We ran PBEsol+SOC on Ag substituting for Mg in Mg4As3 (space group I-43d) (1 in 16) and found that its density of electronic states g(E) within roughly 0.4 eV on either side of the Fermi level is 0.115 states/eV per atom. When a Rh-on-Ni substitution in L12 Ni3Si (on 1 of 24 sublattice sites) is calculated with r2SCAN+rVV10, the density of electronic states g(E) within roughly 0.4 eV on either side of the Fermi level is 0.635 states/eV per atom. When La substituting for Lu in LuMoO4 (space group C2/c) (1 in 4) is calculated with DFT-PBEsol, the density of electronic states g(E) within roughly 0.4 eV on either side of the Fermi level is 0.325 states/eV per atom, the spin polarization near the Fermi level is 68.30 %, the total spin moment ms of the cell is 3.895 μ_B and the maximum local spin moment is 0.432 μ_B. We ran DFT-HSE06 on an Y-on-La substitution in La6RhCo2 (space group P-31m, trigonal) (on 1 of 18 sublattice sites) and found that its density of electronic states g(E) within roughly 0.4 eV on either side of the Fermi level is 0.706 states/eV per atom. When MoRu4Co3 (space group Cmm2, orthorhombic) is calculated with DFT-PBEsol, the density of electronic states g(E) within roughly 0.4 eV on either side of the Fermi level is 1.140 states/eV per atom, the spin polarization near the Fermi level is 0.37 % and the maximum local spin moment is 0.624 μ_B. We ran HSE06+D3(BJ) on PdNb2S6 (space group C2/m, monoclinic) and found that its density of electronic states g(E) within roughly 0.4 eV on either side of the Fermi level is 0.077 states/eV per atom. We ran r2SCAN+SOC on an In-on-Ag substitution in SrScAg2 (space group P4/mmm, tetragonal) (on 1 of 16 sublattice sites) and found that its density of electronic states g(E) within roughly 0.4 eV on either side of the Fermi level is 0.741 states/eV per atom. When a Br-on-S substitution (4-fold site) in V3S4 (space group P63/m, hexagonal) (with 6.25% bromine) is calculated with DFT-r2SCAN, the density of electronic states g(E) within roughly 0.4 eV on either side of the Fermi level is 0.453 states/eV per atom. When a neutral Te vacancy (next to 5 La and 1 Sr) in SrLa4Te5 (space group I4/mmm) (30-atom cell) is calculated with DFT-PBEsol, the density of electronic states g(E) within roughly 0.4 eV on either side of the Fermi level is 0.689 states/eV per atom. When a Lu-on-Y substitution (15-fold site) in Y5AgZn2 (space group Fmmm, orthorhombic) (on 1 of 20 sublattice sites) is calculated with DFT-HSE06, the density of electronic states g(E) within roughly 0.4 eV on either side of the Fermi level is 0.820 states/eV per atom. We ran DFT-PBEsol on FePdMnNi (space group C2/m) (remark: doubtful) and found that its density of electronic states g(E) within roughly 0.4 eV on either side of the Fermi level is 1.203 states/eV per atom, its spin polarization near the Fermi level is -16.39 % and its maximum local spin moment is 2.654 μ_B. When YPd2Al (space group P63/mmc, hexagonal) is calculated with HSE12s, the density of electronic states g(E) within roughly 0.4 eV on either side of the Fermi level is 0.477 states/eV per atom. We ran DFT (LDA) on Mn substituting for Mg (site 1 of 3) in Ca6Mg5Al (space group C2/m) (1 in 10) and found that its density of electronic states g(E) within roughly 0.4 eV on either side of the Fermi level is 0.845 states/eV per atom, its spin polarization near the Fermi level is -11.89 %, its total spin moment ms of the cell is 4.075 μ_B and its maximum local spin moment is 4.250 μ_B. When a Fe-on-Ir substitution in HfIrRhSn (space group I-4m2, tetragonal) (with 12.5% iron) is calculated with vdW-DF3-opt1 (remark: doubtful: the average over energy may be far from the value at the Fermi level itself, and can even change the other way), the density of electronic states g(E) within roughly 0.4 eV on either side of the Fermi level is 0.409 states/eV per atom. We ran HSE06+D3(BJ) on P substituting for Se (site 9 of 10) in TaTi2Sn2Se10 (space group P3m1) (1 in 30) and found that its density of electronic states g(E) within roughly 0.4 eV on either side of the Fermi level is 0.222 states/eV per atom. We ran DFT (LDA) on an Ir-on-Pt substitution in Pt2In3 (space group P-3m1, trigonal) (on 1 of 12 sublattice sites) and found that its density of electronic states g(E) within roughly 0.4 eV on either side of the Fermi level is 0.263 states/eV per atom. We ran vdW-DF2 on a neutral vacant Hf site (site 3 of 3) in Hf5ZrN5 (space group C2/m, monoclinic) (simulation box of 33 atoms) and found that its density of electronic states g(E) within roughly 0.4 eV on either side of the Fermi level is 0.360 states/eV per atom. When Ta3VPt8Ni4 (space group I222, orthorhombic) is calculated with DFT-HSE06, the density of electronic states g(E) within roughly 0.4 eV on either side of the Fermi level is 0.365 states/eV per atom, the spin polarization near the Fermi level is -10.68 % and the maximum local spin moment is 1.658 μ_B. We ran DFT (LDA) on Ti2Fe3Ge2 (space group R3m) and found that its density of electronic states g(E) within roughly 0.4 eV on either side of the Fermi level is 0.976 states/eV per atom, its spin polarization near the Fermi level is -38.61 % and its maximum local spin moment is 0.947 μ_B. When B2 VRu is calculated with r2SCAN+rVV10 (remark: doubtful: the cells may be in different spin or electronic states, so their differences needn't come from the stated change), the density of electronic states g(E) within roughly 0.4 eV on either side of the Fermi level is 1.517 states/eV per atom. We ran DFT-PBEsol on a Sb-on-Sn substitution in La5AuSn2 (space group Pbam, orthorhombic) (with 25% antimony) and found that its density of electronic states g(E) within roughly 0.4 eV on either side of the Fermi level is 1.074 states/eV per atom. When TiTa4NbC6 (space group Pmm2, orthorhombic) is calculated with DFT-HSE06, the density of electronic states g(E) within roughly 0.4 eV on either side of the Fermi level is 0.263 states/eV per atom. When Cd substituting for Au in Pd2AuGa2 (space group P4/mbm) (1 in 6) is calculated with DFT-HSE06 (remark: doubtful), the density of electronic states g(E) within roughly 0.4 eV on either side of the Fermi level is 0.206 states/eV per atom. When an In-on-Al substitution (4-fold site) in Sr2Pt4CuAl3 (space group P-4m2, tetragonal) (on 1 of 12 sublattice sites) is calculated with DFT (LDA), the density of electronic states g(E) within roughly 0.4 eV on either side of the Fermi level is 0.441 states/eV per atom. When Y3Fe4Si4 (space group I-43m) is calculated with WC, the density of electronic states g(E) within roughly 0.4 eV on either side of the Fermi level is 0.876 states/eV per atom. We ran PBEsol+D3(BJ) on a Mg-on-Al substitution (site 4 of 6) in GaAl3N3P (space group Cm, monoclinic) (on 1 of 18 sublattice sites) and found that its density of electronic states g(E) within roughly 0.4 eV on either side of the Fermi level is 0.063 states/eV per atom. When a C-on-O substitution (6-fold site) in SrCu2O3 (space group Cmmm, orthorhombic) (with 8.33% carbon) is calculated with HISS (remark: doubtful: it relaxed to a cell whose proportions differ from the given one's by over 8%), the density of electronic states g(E) within roughly 0.4 eV on either side of the Fermi level is 0.155 states/eV per atom. When a Ga-on-Al substitution in Nb4AlC2 (space group Cmcm, orthorhombic) (on 1 of 4 sublattice sites) is calculated with DFT-HSE06, the density of electronic states g(E) within roughly 0.4 eV on either side of the Fermi level is 0.331 states/eV per atom. We ran DFT-HSE06 on a N-on-C substitution (next to 3 V and 3 Zr) in Zr3V2C5 (space group C2/m, monoclinic) (on 1 of 15 sublattice sites) and found that its density of electronic states g(E) within roughly 0.4 eV on either side of the Fermi level is 0.237 states/eV per atom. When BaSrMg2In6 (space group C222, orthorhombic) is calculated with BLYP, the density of electronic states g(E) within roughly 0.4 eV on either side of the Fermi level is 0.373 states/eV per atom. When Fe3O4 (space group Amm2, orthorhombic) is calculated with OFR2, the density of electronic states g(E) within roughly 0.4 eV on either side of the Fermi level is 0.400 states/eV per atom and the maximum local spin moment is 3.682 μ_B. In the lab, Fe3O4 (Fd-3m) shows an ordered moment of 4 μB (powder, for Fe, 298 K, A (tetrahedral) site, room temperature uncertain). When Ni2CuTe4S2 (space group Cm) is calculated with HSE06+D3(BJ), the density of electronic states g(E) within roughly 0.4 eV on either side of the Fermi level is 0.395 states/eV per atom.